Simulation summary

diamond-cubic Ge in Fd-3m, B<sub>Ge</sub>-V<sub>Ge</sub> associate, at the measured lattice, charge 0, spin 1/2, about Cs symmetry, nucleus: Ge with 4 Ge at 2.45 to 2.47 Å, 2.47 Å from the atom with the most spin, mean of 2 alike by r2SCAN on HSE06 geometries (remark: sensitive to the k-mesh; the isotropic part lacks core polarization) => isotropic ⁷³Ge hyperfine coupling a -8.24 MHz, axial ⁷³Ge hyperfine coupling b (A∥ = a + 2b) -2.21 MHz
V(NMe2)4 adsorbed on α-cristobalite SiO2(101) with 4.9 single silanols per nm², coverage 0.61 per nm², reacted: VC8H26N4 (with H2 from the surface, on O) by HSE06-D3//r2SCAN+rVV10 (remark: the same calculation in r2SCAN+rVV10 missed its lab check; other products may be lower) => reactive adsorption energy from the gas (negative if exothermic) -2.03 eV
C in Fd-3m, Be on C's site, charge -2, no free-carrier scattering by HSE06 (partly with r2SCAN force constants) + T-matrix and Boltzmann transport (remark: the same calculation in r2SCAN missed its lab check on dopants that give free carriers; from a small supercell, whose images affect the defect strongly) => lattice thermal conductivity at 300 K (1e17 defects/cm³) 2610 W/(m K), lattice thermal conductivity at 300 K (1e18 defects/cm³) 2580 W/(m K), lattice thermal conductivity at 300 K (1e19 defects/cm³) 2330 W/(m K), lattice thermal conductivity at 300 K (1e20 defects/cm³) 1500 W/(m K), lattice thermal conductivity at 300 K (1e21 defects/cm³) 675 W/(m K)
ZrO<sub>2</sub> (polar orthorhombic Pca2₁) doped with In on 6.25% of the cation sublattice and charge-balanced by vacancies on 1.56% of O sites, (111) film at -2% biaxial strain, one quasi-random Zr30In2O63 cell, single domain, axis 1 the long one and 3 along the polarization as counted from fluorite by LDA (remark: not checked against measurements) => elastic constant C11 416 GPa, elastic constant C22 395 GPa, elastic constant C33 379 GPa, elastic constant C23 143 GPa, elastic constant C13 149 GPa, elastic constant C12 187 GPa
a-In–Ga–Zn–O with cation ratio In:Ga:Zn = 1:3:2, In atom (bonded to 5 O; 3.95 Å from the defect) at interstitial H (charge +1; as a hydroxyl; nearest metals Zn at 2.5 Å, In at 2.7 Å, Zn at 2.8 Å, Ga at 3.0 Å and Zn at 3.0 Å) by r2SCAN (remark: such values missed their lab check, which had only other elements; a learned potential made the glass) => quadrupole coupling C_Q of ¹¹⁵In 414 MHz, field-gradient asymmetry η 0.13
OH⁻-mediated Si–O bond breaking with N(CH<sub>3</sub>)<sub>4</sub>⁺ participation in the SiO<sub>2</sub> model compound SiF<sub>3</sub>-OSi(OH)<sub>3</sub> in water, 3 further explicit waters, etchant at 1 mol/L, its parts already together, associative path by ωB97M-V/SMD//B3LYP-D4 (remark: this method missed its lab check) => Gibbs energy of the third intermediate relative to the separated reactants (adduct, 25 °C) -43.6 kJ/mol, Gibbs energy of the product complex relative to the separated reactants (25 °C) -90.5 kJ/mol
clean W(110), N atom (bonded to O, and to 3 W of the surface) of intact adsorbed NO, coverage 0.88 per nm² by RPBE ΔSCF on r2SCAN+rVV10 geometries (remark: its lab check passed, but had no case like this; at best metastable, as a reacted form is lower) => core-level N 1s binding energy (from the Fermi level, calibrated to one measured line) 398.30 eV
an N vacancy near the interface of Al2O3 on GaN(0001), 6.1 Å into the GaN from interface 2, the N face, (000-1), of GaN against Al2O3, at a site bonded to 4 Ga by HSE06 (remark: one site in one model) => net spin moment (charge state +1) 0.00 μB, shortest distance across the vacancy, Ga-Ga (charge state +1) 3.18 Å